Q: What does DFT (r2SCAN) give for B on Si's site next to C on N's site in β-Si3N4 (P63/m) (charge 0, on the N site with 3 Si at 1.73 Å) (remark: such values missed their lab check; the frozen core may make Si's shifts 10 to 20% too large)?
A: The initial-state Si 2p binding-energy shift from the perfect crystal (mean over 2 atoms 2.4 Å from the defect's centre) is -0.19 eV, the initial-state Si 2p binding-energy shift from the perfect crystal (one atom 2.6 Å from the defect's centre) is 0.16 eV, the initial-state Si 2p binding-energy shift from the perfect crystal (one atom 3.2 Å from the defect's centre, the lower in value of 2 sorts there) is -0.26 eV, the initial-state Si 2p binding-energy shift from the perfect crystal (one atom 3.2 Å from the defect's centre, the higher in value of 2 sorts there) is -0.16 eV, the initial-state Si 2p binding-energy shift from the perfect crystal (one atom 3.4 Å from the defect's centre) is -0.33 eV and the initial-state Si 2p binding-energy shift from the perfect crystal (mean over 2 atoms 3.5 Å from the defect's centre) is 0.48 eV.

Task: estimate the B2GP-PLYP-D3(BJ)//ωB97X-D3(BJ) result for the gas-phase dissociative electron attachment e⁻ + Si(nPr)F3 → SiF3⁻ + nPr (remark: not checked against measurements).
Answer: thermochemical threshold energy at 0 K 1.81 eV

Q: What does DFT (PBEsol) give for C_{Al} in corundum (Al₂O₃) (charge +1, C relaxed off the site)?
A: The on-site force constant of C (softest direction) is 19.7 eV/Å², the on-site force constant of C (intermediate direction) is 66.3 eV/Å² and the on-site force constant of C (stiffest direction) is 66.3 eV/Å².

Task: estimate the r2SCAN+rVV10 result for a two-layer vdW heterostructure stacked AbA BcB with MoSe₂ beneath MoSSe (Se-Mo-S from the bottom) (sites lettered from the bottom, anions in capitals, strained to a common lattice) (remark: not checked against measurements).
Answer: interlayer spacing between the facing atomic planes 3.288 Å, electrostatic potential step (vacuum above minus below) -772.9 mV, interlayer shear mode of rigid layers 16.8 cm-1, interlayer breathing mode of rigid layers 29.7 cm-1 and electron transfer from the lower layer to the upper 1.22 ×10¹² cm⁻²

Q: What does ωB97M-V//ωB97X-D3(BJ) give for the gas-phase dissociation HfEt(NMe2)3 → HfEt(NMe2)2 + NMe2 (remark: not checked against measurements)?
A: The bond dissociation energy at 0 K is 4.28 eV.

Task: estimate the transition-state theory on ωB97M-V//PBE0-D3(BJ) result for the gas-phase reaction AlH2(OMe) → AlH3 + HCHO (remark: not checked against measurements; the saddle lies below the separated products).
Answer: log10 of the high-pressure rate constant in s⁻¹ (200 °C) -7.8, log10 of the high-pressure rate constant in s⁻¹ (300 °C) -3.8 and log10 of the high-pressure rate constant in s⁻¹ (400 °C) -1.2

Task: estimate the optB86b-vdW on r2SCAN geometries result for Al_{Hf} in hafnium nitride (HfN) (Fm3̄m) (rich limits set by the pure elements or spontaneous vacancies, ignoring other compounds) (remark: not checked against measurements).
Answer: solution energy (Hf-rich, Al from bulk Al) 1.79 eV and solution energy (N-rich, Al from bulk Al) 0.13 eV

Task: estimate the RPBE on r2SCAN geometries result for Rh replacing Pt at the peak of the γ-surface path for a 1/6[112̄] displacement on (111) in Pt (Fm3̄m) (remark: not checked against measurements).
Answer: segregation energy (on the site nearest the fault plane, negative if bound) 0.025 eV and segregation energy (on the lowest site near the fault, negative if bound) -0.016 eV

Q: What does DFT (r2SCAN) give for 3.0×10²¹ cm⁻³ Ge-doped SiC (polytype 4H, P63mc, Si-site dopant fraction 6.25%) (periodic array of neutral dopants, site beside 4 C (hexagonal), at the undoped r2SCAN lattice, a competing form, moved to the site beside 4 C (quasi-cubic), site symmetry 3m) (remark: not checked against measurements)?
A: The energy relative to the preferred form with site symmetry 3m is 0.03 eV, the mean nearest-neighbor distance of Ge is 1.946 Å, the shortest nearest-neighbor distance of Ge is 1.942 Å, the longest nearest-neighbor distance of Ge is 1.956 Å and the displacement of Ge from the lattice site is 0.01 Å.

Task: estimate the B2GP-PLYP-D3(BJ)//ωB97X-D3(BJ) result for dissociative electron attachment to gas-phase SnCl₄(PH₃) producing SnCl₄⁻ and PH₃ (remark: not checked against measurements).
Answer: thermochemical threshold energy at 0 K -2.30 eV

Task: estimate the rev-vdW-DF2 result for I adatom on the Si-terminated (101̄2) surface of TaSi₂ (remark: the surface itself rearranges).
Answer: shortest bond from adsorbate I to surface Ta 2.83 Å and shortest bond from adsorbate I to surface Si 2.85 Å

Task: estimate the r2SCAN+rVV10//rev-vdW-DF2 result for the reaction Al(acac)(CH3)* → Al(acac)* + CH3* on Cu(111) (acac: acetylacetonate) (remark: the same calculation in rev-vdW-DF2 missed its lab check).
Answer: activation barrier from the adsorbed reactant 1.11 eV

Task: estimate the DFT (r2SCAN) result for the Cu–vacancy pair moving on the Ca sublattice in fluorite CaF₂ (path: the lowest for long-range travel, charge -2) (remark: a rival form or path lies close; not checked against measurements).
Answer: migration volume (positive if pressure raises the barrier) 10.3 Å³

Task: estimate the HSE06 ΔSCF on r2SCAN+rVV10 geometries result for a Cl atom (in ClMoO2; bonded to Mo, and to Zn of the surface) of the adsorbed product of the step MoO2Cl2 → MoO2Cl* + Cl* on bare wurtzite ZnO(10-10) (coverage 0.75 per nm²) (remark: its lab check passed, but had no case like this; the product may have lower forms).
Answer: core-level Cl 2p3/2 binding energy (from the vacuum level of the adsorbate-free surface, calibrated to one measured line) 204.41 eV

Q: What does DFT (r2SCAN) give for O_i in a-InGaZnO₄ (quench rate 270 K/ps) (charge -1, with O bonded to Zn at 1.94 Å, Zn at 2.02 Å, In at 2.19 Å, Zn at 2.21 Å) (remark: a learned potential made the glass)?
A: The Bader charge of that O is -1.10 e.

Q: What does transition-state theory on rev-vdW-DF2//r2SCAN+rVV10 (no better than guessing on published processes) give for the initial uptake of MoO2Br2 after the inhibitor aniline (100 Pa; a layer with a one-molecule gap in each cell wherever it stays) on clean (110) surface of molybdenum in comparison with amorphous SiO₂ bearing 4.1 OH per square nanometer (precursor at 10 Pa) (remark: this method missed its lab check on sticking probabilities; first steps on ideal surfaces, not a film's selectivity; one patch of a glass that a learned potential made; the limits are for a further step that takes 1 s or no time; the slab has a lower form; this approach missed its lab check on selectivity; uptake on Mo(110) may be too high)?
A: The lower limit of log10 of the uptake rate on Mo(110) over that on SiO2 (250 °C) is 3.4, the lower limit of log10 of the uptake rate on Mo(110) over that on SiO2 (400 °C) is 3.8, the lower limit of log10 of the uptake rate on Mo(110) over that on SiO2 (550 °C) is 4.0, the upper limit of log10 of the uptake rate on Mo(110) over that on SiO2 (250 °C) is 6.5, the upper limit of log10 of the uptake rate on Mo(110) over that on SiO2 (400 °C) is 6.2 and the upper limit of log10 of the uptake rate on Mo(110) over that on SiO2 (550 °C) is 6.0.

Q: What does DFT (PBEsol) give for Mg₃Pd intermetallic (P6₃/mmc) (r2SCAN structure)?
A: The product ρλ of resistivity and mean free path (constant mean free path, along a) is 10.1 ×10⁻¹⁶ Ω m², the product ρλ of resistivity and mean free path (constant mean free path, along c) is 9.03 ×10⁻¹⁶ Ω m² and the product ρλ of resistivity and mean free path (constant mean free path, from the conductivity's mean over directions) is 9.71 ×10⁻¹⁶ Ω m².

Task: estimate the r2SCAN+rVV10 result for F₂ on clean Si(100)-p(2×2) with buckled dimers (coverage 0.85 per nm², reacted: split into 2 × F (on Si), 1 F-F bond opened).
Answer: nonlocal dispersion term of the adsorption energy -0.06 eV

Task: estimate the r2SCAN+rVV10 result for In-doped zinc-blende GaN (41.7% of cations replaced) (stress-free, one quasi-random Ga28In20N48 cell).
Answer: effective coordination number of Ga 4.0, mean bond length of Ga 1.962 Å, effective coordination number of In 4.0, mean bond length of In 2.138 Å, effective coordination number of N 3.8 and mean bond length of N 2.015 Å

Task: estimate the r2SCAN+rVV10//rev-vdW-DF2 result for dissociation of adsorbed SiFI₂ into SiFI* and I* on Si-terminated C54 TiSi₂(111) (remark: not checked against measurements).
Answer: reaction energy (each species adsorbed separately) -0.13 eV

Task: estimate the DFT (r2SCAN) result for B on Cu's site in cuprite Cu2O.
Answer: distance from the B atom to its nearest neighbour, O (charge +2) 1.38 Å, displacement of the B atom from the lattice site (charge +2) 0.72 Å, distance from the B atom to its nearest neighbour, O (charge +1) 1.41 Å, displacement of the B atom from the lattice site (charge +1) 0.67 Å, distance from the B atom to its nearest neighbour, O (charge 0) 1.42 Å and displacement of the B atom from the lattice site (charge 0) 0.53 Å

Q: What does ωB97M-V//ωB97X-D3(BJ) give for the gas-phase dissociative ionization e⁻ + SiH3(OPh) → SiH2(OPh) + H⁺ + 2 e⁻ (remark: not checked against measurements)?
A: The thermochemical threshold energy at 0 K is 17.41 eV.

Task: estimate the rev-vdW-DF2//r2SCAN+rVV10 result for the reaction Hthd → thd* + H* (by O-H scission; Hthd = 2,2,6,6-tetramethyl-3,5-heptanedione (enol)) on non-crystalline HfO₂ with 6.7 surface OH groups per square nanometer (2.39 nm² cell) (remark: r2SCAN+rVV10 missed its lab check on barriers; a lower path may exist; an unconfirmed saddle; one patch of a glass that a learned potential made; other bonds change too).
Answer: activation barrier (from the adsorbed state) 0.00 eV and transition-state energy (relative to the separated reactants) -1.34 eV

Q: What does ωB97X-D3(BJ) give for gaseous SF3Cl⁻ (doublet, anion of: chlorotrifluorosulfur)?
A: The shortest S-F distance (center to ligand) is 1.656 Å, the longest S-F distance (center to ligand) is 1.726 Å, the S-Cl distance is 2.455 Å, the smallest Cl-S-F angle is 91 degrees, the largest Cl-S-F angle is 155 degrees and the smallest F-S-F angle is 86 degrees.